First-principles data

With GGA-PBEsol, we obtain for bismuth grain-boundary diffusion along the CSL Σ5 (310)[001] symmetric tilt boundary in face-centred cubic copper (remark: the same calculation in r2SCAN missed its lab check) an energy barrier for migration along [13̄0] of the pair formed by Bi on a Cu site and a Cu vacancy of 2.21 eV, an Em(Bi_i) along [001], interstitial or interstitialcy of 1.58 eV and an Em(Bi_i) along [13̄0], interstitial or interstitialcy of 1.75 eV.